At the r2SCAN+rVV10//rev-vdW-DF2 level, the dissociation of adsorbed CNH<sub>2</sub> into adsorbed CNH and H on Rh(111) (remark: not checked against measurements; the slab's lower magnetic state isn't used) shows an energy change of the surface reaction, each species adsorbed on its own of 0.35 eV. According to r2SCAN+rVV10, silicon-doped ZrO<sub>2</sub>, antipolar orthorhombic phase (Pbca), dopant concentration 12.5% of cation sites (zero stress, one Zr<sub>28</sub>Si<sub>4</sub>O<sub>64</sub> special quasirandom structure (SQS)) has an effective coordination number of Si of 4.4, an average bond distance of Si to its bonded neighbors of 1.717 Å, an effective coordination number of Zr of 6.6, an average bond distance of Zr to its bonded neighbors of 2.142 Å, an effective coordination number of O of 2.8 and an average bond distance of O to its bonded neighbors of 2.033 Å.